Ir2GaAl [P4/mmm], on the lattice of Co2GaAl by DFT (PBEsol) -> density of states within about 0.2 eV of the Fermi level 0.243 states/eV per atom, mean Fermi velocity 4.032 10⁵ m/s
TiIr6Rh [Fm-3m, cubic] by PBEsol+SOC (remark: doubtful) -> density of states within about 0.2 eV of the Fermi level 0.720 states/eV per atom
Cs2Li2ThO4 [C2/m, monoclinic] by DFT (PBEsol) -> static dielectric constant 15
Ga2AlN3 [Imm2, orthorhombic], +2% biaxial strain in the (001) plane, other dimensions held by DFT (PBEsol) -> energy relative to the unstrained cell 11.13 meV/atom, mean in-plane stress, positive in tension 7.864 GPa
ordered In0.8Ga0.2P0.6Sb0.4 [R3m, rhombohedral], at 4 GPa by HISS -> volume 26 Å³ per atom
ordered Cd0.5Hg0.5S [C2, monoclinic], +1.2% biaxial strain in the (010) plane by DFT (r2SCAN) (remark: without LO-TO splitting) -> highest zone-center phonon frequency 327 cm⁻¹
CsRbSrS2O8 [R3m] by DFT-LDA (remark: doubtful: it includes the strain energy of another functional's geometry) -> formation energy -2.4 eV per atom
Sc2PtCuAl4 [Amm2, orthorhombic] by DFT (PBEsol) -> bulk modulus 115 GPa
Cs2LiAlCl6 [Fm-3m, cubic], +1.5% biaxial strain in the (111) plane by hybrid DFT (HSE06) -> volume 27 Å³ per atom
ordered Hf2.5Zr0.5C [C2/m, monoclinic] by optB88-vdW (remark: doubtful: it includes the strain energy of another functional's geometry) -> energy of mixing from Zr3C and Hf3C in the Immm structure 4.396 meV/atom
Hf4TiS6Se4 [P3m1] by HSE06+D3(BJ) -> calculated smallest direct gap 0.984 eV
CaMnF6 [R-3m, rhombohedral] by RS-DDH -> largest spin moment on one atom 2.872 μB
HfSnS2Te2 [P3m1, trigonal], +3% uniaxial strain along [11-20] by r2SCAN+D3(BJ) (remark: doubtful: two programs disagree under rVV10) -> lattice constant c 12.81 Å
Al3PBi2 [P3m1, trigonal] by SevenNet-l3i5 (machine-learned potential) -> volume 28 Å³ per atom
BaCaGe4O10 [P1] by DFT (r2SCAN) -> static dielectric constant 12
Sr3STe2 [P-3m1, trigonal] by M08-HX -> calculated smallest direct gap 5.132 eV
BaPdBi2 [Cmcm, orthorhombic] by DFT (r2SCAN) -> bulk modulus 52 GPa
Sr2CN2F2 [P-3m1, trigonal], +1% uniaxial strain along [1-100] by HISS -> volume 17 Å³ per atom
Cs2CaS2 [Ibam, orthorhombic] by r2SCAN+D3(BJ)-ATM -> volume 37 Å³ per atom
Ca2Ga3Si [Cm, monoclinic] by PET-OMAD-S (machine-learned potential) -> volume 20 Å³ per atom
Ta2Ti4C3 [P3m1] by SevenNet-0 (machine-learned potential) -> volume 13 Å³ per atom
ordered KSrAs0.5P0.5 [P-4m2, tetragonal] by DFT (PBEsol) -> elastic constant C33 54.62 GPa, elastic constant C44 11.03 GPa, Poisson's ratio (Hill average) 0.285, longitudinal speed of sound in a polycrystal 3.991 km/s, transverse speed of sound in a polycrystal 2.188 km/s, elastic Debye temperature 224.3 K
Al4NPAs2 [P-42m, tetragonal], +2% biaxial strain in the (001) plane, other dimensions held by DFT (r2SCAN) -> energy relative to the unstrained cell 9.955 meV/atom, mean in-plane stress, positive in tension 4.158 GPa
α-PbO2-type germanium dioxide [Pbcn, orthorhombic], +5.4% shear strain between [001] and [010] by LAK -> calculated band gap 3.0 eV [measured: unstrained GeO2 (rutile, P42/mnm): band gap 4.6 eV]